Calculated properties

| crystal | system | theory | remark | result |
|---|---|---|---|---|
| conversion of [TaF4(OH)(H2O)] to [TaF5(H2O)2] by uptake of one HF molecule in water | - | ωB97M-V/C-PCM//B3LYP-D4 with no outer waters | not checked against measurements, and ωB97M-V/SMD's mean absolute error on binding constants is 8.1 log units | log10 of the equilibrium constant at 25 °C -1.3 |
| the aqueous equilibrium [SiO2(OH)2]²⁻ + C4H6O5 ⇌ [Si(C4H3O5)(OH)3]²⁻ + H2O | ligand, in any protonation state: L-malate | ωB97M-V/SMD//B3LYP-D4 with no outer waters | not checked against measurements, and ωB97M-V/SMD's mean absolute error on binding constants is 8.1 log units | log10 of the equilibrium constant at 25 °C 24.4; standard Gibbs energy of reaction at 25 °C -139.2 kJ/mol |